DFT results

Compound, Space group, Case, Functional, Result
Hf3CoNiSi3, Amm2, "(001) in-plane biaxial strain of +1.6%, no out-of-plane cell relaxation", SevenNet-0 (machine-learned potential), strain energy 8.636 meV atom⁻¹; half-trace of the in-plane stress tensor (compression negative) 5.441 GPa
InGaAl2O6, R3, +3% uniaxial strain along [11-20], PBE, strain energy 7.622 meV atom⁻¹; uniaxial stress σ (positive in tension) 8.302 GPa
clinopyroxene CaMgSi2O6, -, biaxially strained by -2% in the (001) plane, rigid-ion Morse (force field), strain energy 5.847 meV atom⁻¹; half-trace of the in-plane stress tensor (compression negative) -4.411 GPa
Sr2ZrRuO6, C2/m, [100] axis strained uniaxially by +3%, MACE-MPA-0 (machine-learned potential), strain energy 6.037 meV atom⁻¹; uniaxial stress σ (positive in tension) 4.827 GPa
ScGaAl2N4, Pm, -0.8% biaxial strain in the (001) plane, PBE, strain energy 1.485 meV atom⁻¹; half-trace of the in-plane stress tensor (compression negative) -2.409 GPa
SnO2, I4/m, "ε = +1.6% along [001], all other strain components zero", vdW-DF-cx, strain energy 3.149 meV atom⁻¹; uniaxial stress σ (positive in tension) 3.947 GPa
CdZnO2, P3m1, biaxially strained by +4.5% in the (0001) plane, PBEsol, strain energy 20.28 meV atom⁻¹; half-trace of the in-plane stress tensor (compression negative) 4.855 GPa
W4Mo3, Fmm2, [010] axis strained uniaxially by -1%, PET-MAD-S 1.6 (machine-learned potential), strain energy 1.460 meV atom⁻¹; uniaxial stress σ (positive in tension) -2.932 GPa
CeNi4Si, Cmmm, biaxially strained by -1.5% in the (001) plane, SevenNet-l3i5 (machine-learned potential), strain energy 4.688 meV atom⁻¹; half-trace of the in-plane stress tensor (compression negative) -3.740 GPa
Al2AsSb, R3m, "(10-10) in-plane biaxial strain of +2.4%, no out-of-plane cell relaxation", PBE, strain energy 12.66 meV atom⁻¹; half-trace of the in-plane stress tensor (compression negative) 3.000 GPa
GaS, R-3m, [1-100] axis strained uniaxially by -2%, PET-MAD-S 1.6+D3(BJ) (machine-learned potential), strain energy 2.843 meV atom⁻¹; uniaxial stress σ (positive in tension) -2.142 GPa
Na3Bi2, C2/c, [100] axis strained uniaxially by +2.4%, PBEsol, strain energy 1.224 meV atom⁻¹; uniaxial stress σ (positive in tension) 0.584 GPa
Mg3Zn2O5, C2/m, "ε = +3% along [001], all other strain components zero", SevenNet-l3i5 (machine-learned potential), strain energy 7.912 meV atom⁻¹; uniaxial stress σ (positive in tension) 8.559 GPa
Cu2NiSn, Amm2, biaxially strained by +1% in the (001) plane, SevenNet-0 (machine-learned potential), strain energy 1.186 meV atom⁻¹; half-trace of the in-plane stress tensor (compression negative) 1.357 GPa
AgCu2Ge, Pm, [010] axis strained uniaxially by -4.5%, PET-OMAD-S (machine-learned potential), strain energy 7.561 meV atom⁻¹; uniaxial stress σ (positive in tension) -4.010 GPa
Ga3B3N5As, Cm, [100] axis strained uniaxially by +1.6%, SevenNet-l3i5+D3(BJ) (machine-learned potential), strain energy 0.728 meV atom⁻¹; uniaxial stress σ (positive in tension) 1.288 GPa